Crystal; System; Functional; Remark; Result
an extra F atom in amorphous W36Si14N50; in one cell, at the highest saddle of the easiest endless path, with nearby atoms Si 1.76, W 2.05, N 2.25 Å away; r2SCAN; "a learned potential made the glass; no mode is imaginary here, as the unstable one also moves the host"; "vibrational frequency ν_min of F (lowest of 3 modes, fixed host) 188 1/cm; median of the three fluorine vibration frequencies in the frozen-host approximation 465 1/cm; highest of the three normal-mode frequencies of fluorine in a rigid host 528 1/cm"
interstitial F atom beneath the W(100) surface; 1.2 F nm⁻², minimum-energy subsurface site no deeper than 2.15 Å; rev-vdW-DF2; -; "vibrational wavenumber of F in the frozen host (lowest of its three modes) 118 1/cm; frequency ν of the second stiffest of the three localized F modes with the host held fixed 120 1/cm; highest of the three F normal-mode frequencies in a rigid host 388 1/cm"
adatom of fluorine on the (100)-oriented rhodium surface; lowest-energy site at a coverage of 1.7 F/nm²; rev-vdW-DF2; -; "vibrational wavenumber of F in the frozen host (lowest of its three modes) 60 1/cm; frequency ν of the second stiffest of the three localized F modes with the host held fixed 203 1/cm; highest of the three F normal-mode frequencies in a rigid host 354 1/cm"